When the reaction NH2* → NH* + H* (decomposition of an adsorbed fragment; the group's H moves to a surface Si atom that is two bonds from its site) at two neighbouring top atoms (Si-NH2 and bare Si) on otherwise H-covered 4H-SiC(0001) (0.98 nm² cell) is calculated with transition-state theory on ωB97M-V//r²SCAN+rVV10 with a CCSD(T) cluster correction (remark: r2SCAN+rVV10 missed its lab check on barriers), the lg(k/s⁻¹) at 1100 °C is 6.0, the lg(k/s⁻¹) at 1350 °C is 7.0 and the lg(k/s⁻¹) at 1600 °C is 7.8.